DFT results

rhombohedral TlRbSe (R3m) by MS0 => V/N 38.1 Å³/atom
orthorhombic ordered ScSi₀.₅Ge₀.₅ (Amm2) by r2SCAN => lattice parameter a 3.711 Å, lattice parameter b 4.005 Å, lattice constant c 9.983 Å, ρ 4.267 g/cc, mean NN distance 2.639 Å, smallest first-neighbour distance of germanium 2.514 Å
TiGeO4 (I-4m2) by mBEEF => V/N 11.0 Å³/atom
orthorhombic Zn₂MgTe₃ (Imm2) by r2SCAN => calculated lowest direct band-gap energy E_dir 2.117 eV
triclinic GaPS₂TeSe (P1), fixed AlPS₂TeSe cell by r2SCAN => lowest q = 0 optical phonon frequency ν_opt (minus sign if imaginary) 59.89 1/cm, mean electronic dielectric constant ε∞ 6.406, orientationally averaged refractive index in the long-wavelength limit 2.531
orthorhombic PdPt₅ (Cmmm), shear strain of +4.5% between the [001] and [100] directions by HSE06 => density of states N(E) averaged over approximately EF ± 0.2 eV 1.176 states/eV per atom, E_strained − E_unstrained 4.600 meV/atom, shearing stress (τ) 2.735 GPa
Mn4Al3In (I4/mmm) by PBEsol => E_form -0.06 eV atom⁻¹
CdYAuGa (F-43m) by PBEsol => VRH shear modulus G 25.19 GPa, Hill Young's modulus EH 69.08 GPa, elastic stiffness constant C11 108.1 GPa, elastic stiffness constant C12 80.35 GPa, elastic stiffness constant C44 37.48 GPa, Poisson's ratio from the Hill-averaged bulk and shear moduli 0.371